Computed values

Q: What does DFT-r2SCAN give for YAcAl2O6 (space group R32)?
A: The formation energy from the elements is -3.56 eV per atom.

Task: estimate the DFT-r2SCAN result for KNaMoO4 (space group C2/m).
Answer: formation energy from the elements -2.22 eV per atom

Task: estimate the DFT-r2SCAN result for LiErO2 (space group I41/amd).
Answer: formation energy from the elements -3.22 eV per atom

Task: estimate the DFT-r2SCAN result for Y2Os5B4 (space group Fmmm).
Answer: formation energy from the elements -0.42 eV per atom

Task: estimate the r²SCAN+rVV10 result for Gd2GeCl2 (space group P-3m1).
Answer: formation energy from the elements -1.91 eV per atom

Q: What does DFT-r2SCAN give for Cr23C6-type Co23B6?
A: The formation energy from the elements is -0.09 eV per atom.

Task: estimate the DFT-r2SCAN result for TlAsTeO6 (space group P312).
Answer: formation energy from the elements -1.14 eV per atom

Task: estimate the DFT-PBE result for SrTh2Au2Si4 (space group P-6m2).
Answer: formation energy from the elements -0.73 eV per atom

Q: What does DFT-r2SCAN give for Be2AlCN (space group P63/mmc)?
A: The formation energy from the elements is -0.71 eV per atom.

Q: What does DFT-r2SCAN give for HfMo2Ga4 (space group I4/mmm)?
A: The formation energy from the elements is -0.27 eV per atom.

Q: What does r²SCAN+rVV10 give for PtW2Mo6Se16 (space group P3m1)?
A: The formation energy from the elements is -0.62 eV per atom.

Q: What does DFT-PBE give for BaLaAu2 (space group Fm-3m)?
A: The formation energy from the elements is -0.67 eV per atom.

Q: What does r²SCAN+rVV10 give for NbSe2Br2 (space group P-1)?
A: The formation energy from the elements is -0.90 eV per atom.

Task: estimate the r²SCAN+rVV10 result for SrThI6 (space group P-31c).
Answer: formation energy from the elements -1.59 eV per atom

Q: What does r²SCAN+rVV10 give for Na2SnTeO6 (space group P21/c)?
A: The formation energy from the elements is -1.71 eV per atom.

Task: estimate the DFT-r2SCAN result for LiMg6Zn2ScO10 (space group C2/m).
Answer: formation energy from the elements -2.73 eV per atom

Q: What does DFT-r2SCAN give for LuGG garnet?
A: The formation energy from the elements is -2.79 eV per atom.

Task: estimate the DFT-PBE result for LaZrBi (space group P4/nmm).
Answer: formation energy from the elements -0.60 eV per atom

Task: estimate the DFT-r2SCAN result for Rh3AsTe3 (space group Cm) (spin-unpolarized).
Answer: formation energy from the elements -0.40 eV per atom

Task: estimate the DFT-r2SCAN result for HfZrO2 (space group Cm).
Answer: formation energy from the elements -2.86 eV per atom

Q: What does DFT-r2SCAN give for KYCu2P2 (space group P-3m1)?
A: The formation energy from the elements is -0.86 eV per atom.

Task: estimate the DFT-r2SCAN result for Ni9Si4B2 (space group I-42m).
Answer: formation energy from the elements -0.46 eV per atom

Task: estimate the DFT-r2SCAN result for ThRhAs (space group P63/mmc).
Answer: formation energy from the elements -1.32 eV per atom

Q: What does DFT-r2SCAN give for Ti2SnH3 (space group I4/mmm)?
A: The formation energy from the elements is -0.45 eV per atom.

Q: What does DFT-PBE give for Y3ThN4 (space group R-3m)?
A: The formation energy from the elements is -1.65 eV per atom.

Task: estimate the DFT-r2SCAN result for MgAu4 (space group I4/m).
Answer: formation energy from the elements -0.33 eV per atom

Task: estimate the r²SCAN+rVV10 result for Cs3Ir2Br9 (space group P-3m1).
Answer: formation energy from the elements -1.05 eV per atom

Q: What does DFT-r2SCAN give for CaMgSi2O6 (space group P-1)?
A: The formation energy from the elements is -3.16 eV per atom.
When CaMgSi2O6 (diopside, C2/c) is measured, the formation enthalpy is -3200.6 kJ/mol (298 K).

Q: What does DFT (LDA) give for Ir6In2Sn3B2 (space group P-62m)?
A: The formation energy from the elements is -0.28 eV per atom.

Task: estimate the r²SCAN+D4 result for tantalum oxide nitride (TaON) (space group R-3m).
Answer: formation energy from the elements -1.84 eV per atom

Task: estimate the DFT-r2SCAN result for chalcopyrite ZnSiSb2.
Answer: formation energy from the elements -0.03 eV per atom

Task: estimate the DFT-r2SCAN result for Ca2AgSi (space group Imma).
Answer: formation energy from the elements -0.43 eV per atom